First-principles data

unsupported 6-cation-layer (001) slab cleaved from ferroelectric o-ZrO2 (Pca21), polar axis c, 1×2 cell, with 2 × (OH⁻ added on the positive face and H⁺ added on the negative face), doped with 2 N for O and 1 O vacancy per 53 Å² cell, dopants in the outermost cation layer at the polarization's negative face
functional: PBEsol on r2SCAN+rVV10 geometries
remark: not checked against measurements
nitrogen doping energy ΔE for film + NH3 → doped film + H2O: 1.754 eV per N

a free-standing (-111) film of 6 cation layers cut from monoclinic (P21/c) HfO2, bare, doped with 1 N for O and 1 F for O per 44 Å² cell, dopants in the second cation layer
functional: r2SCAN on r2SCAN+rVV10 geometries
remark: not checked against measurements
solution energy (taking up HF and NH3 and giving off H2O): 1.645 eV per N
vacuum-level offset of the doped film minus that of the undoped film (dopant-side face relative to the opposite face): 0.09 eV

unsupported 6-cation-layer (001) slab cleaved from ferroelectric o-Hf0.5Zr0.5O2 (Pca21), polar axis c, Hf and Zr in alternate planes, 1×2 cell, with 2 × (OH⁻ added on the positive face and H⁺ added on the negative face), doped with 2 N for O and 1 O vacancy per 53 Å² cell, dopants in the outermost cation layer at the polarization's positive face
functional: one-shot HSE06 on r2SCAN+rVV10 orbitals and geometries
remark: not checked against measurements; includes a lasting rearrangement of the host
nitrogen doping energy ΔE for film + NH3 → doped film + H2O: 2.000 eV per N